{"compound": "(111) intrinsic stacking fault in a random fcc Au0.917Pt0.083 alloy", "system": "without segregation", "method": "PBEsol on r2SCAN geometries", "remark": "the same calculation in r2SCAN missed its lab check", "fault energy [mJ/m²]": 52.2}
{"compound": "t-ZrO2", "system": "interstitial Si atom", "method": "HSE06", "remark": "the guest may have taken a host atom's site", "distance from the Si atom to its nearest neighbour, O (charge 0) [Å]": 1.68}